Simulation summary

formula & space group & functional & result \\
\hline
monoclinic Am$_2$O$_2$(SO$_4$) & C2/c & r2SCAN & abs(m$_{spin}$) on Am (SOC) 5.26 μ_B; total spin magnetization with SOC 11.67 μB per formula unit \\
cubic Tl$_6$MnBr$_8$ & Fm-3m & r²SCAN+U+rVV10 & abs(m$_{spin}$) on Mn (SOC) 4.59 μ_B \\
trigonal TlRhVCl$_6$ & P312 & r²SCAN+U+rVV10 & abs(m$_{spin}$) on V (SOC) 2.43 μ_B; total spin magnetization with SOC 3.00 μB per formula unit \\
rhombohedral Am$_4$Zr$_3$TiO$_{14}$ & R-3m & r2SCAN & abs(m$_{spin}$) on Am (SOC) 5.21 μ_B; total spin magnetization with SOC 23.36 μB per formula unit \\
Ca2CuTeO6 & P21/c & r²SCAN+U & abs(m$_{spin}$) on Cu (SOC) 0.73 μ_B \\
Y2Ru3Ir & R-3m & r2SCAN & abs(m$_{spin}$) on Ru (SOC) 0.31 μ_B \\
Zn2FeSbO6 & P21/m & r²SCAN+U & abs(m$_{spin}$) on Fe (SOC) 4.01 μ_B \\
monoclinic CrPd$_4$Au & C2/m & r2SCAN & abs(m$_{spin}$) on Cr (SOC) 3.43 μ_B \\
Mn4ZnSnC2 & P-6m2 & r2SCAN & abs(m$_{spin}$) on Mn (SOC) 2.61 μ_B; abs(m$_{spin}$) on C (SOC) 0.31 μ_B \\
rhombohedral UAs & R-3m & r2SCAN & abs(m$_{spin}$) on U (SOC) 2.29 μ_B; total spin magnetization with SOC 2.65 μB per formula unit \\
orthorhombic ScZrPdAu & Pmm2 & r2SCAN & abs(m$_{spin}$) on Zr (SOC) 0.39 μ_B \\
FrGdZnS3 & Cmcm & r²SCAN+rVV10 & abs(m$_{spin}$) on Gd (SOC) 6.93 μ_B \\
monoclinic U$_2$NpZrN$_4$ & P2/m & r2SCAN & abs(m$_{spin}$) on Np (SOC) 2.62 μ_B \\
CmPoCl & Pnma & r²SCAN+rVV10 & magnitude of the Cm spin magnetic moment with spin-orbit coupling 6.63 μ_B \\
Na6TiI8 & R-3m & r²SCAN+U+rVV10 & abs(m$_{spin}$) on Ti (SOC) 1.74 μ_B; total spin magnetization with SOC 2.00 μB per formula unit \\
triclinic Eu$_3$UO$_7$ & P-1 & r2SCAN & abs(m$_{spin}$) on U (SOC) 0.10 μ_B; total spin magnetization with SOC 18.89 μB per formula unit \\
Rb2Tl3PuO6 & C2/m & r2SCAN & abs(m$_{spin}$) on Pu (SOC) 1.03 μ_B; total spin magnetization with SOC 0.95 μB per formula unit \\
ZrTi2AuN & P4/mmm & r2SCAN & abs(m$_{spin}$) on Ti (SOC) 0.40 μ_B \\
orthorhombic LiYUS$_4$ & Imma & r²SCAN+rVV10 & abs(m$_{spin}$) on U (SOC) 1.78 μ_B; total spin magnetization with SOC 1.90 μB per formula unit \\
rhombohedral Am$_3$O$_3$S & R-3 & r2SCAN & abs(m$_{spin}$) on Am (SOC) 5.36 μ_B; total spin magnetization with SOC 18.51 μB per formula unit \\
orthorhombic Li$_2$VTeO$_6$ & Pnn2 & r2SCAN & abs(m$_{spin}$) on V (SOC) 0.77 μ_B \\
La2Co3Sn & R-3m & r2SCAN & abs(m$_{spin}$) on La (SOC) 0.25 μ_B; abs(m$_{spin}$) on Co (SOC) 1.76 μ_B; total spin magnetization with SOC 3.74 μB per formula unit \\
triclinic CaMn$_2$Cm$_2$Ti$_2$O$_{12}$ & P1 & r²SCAN+U & abs(m$_{spin}$) on Mn (SOC) 2.53 μ_B; magnitude of the Cm spin magnetic moment with spin-orbit coupling 6.22 μ_B \\
Ca2PuTe3 & Immm & r²SCAN+rVV10 & abs(m$_{spin}$) on Pu (SOC) 5.19 μ_B \\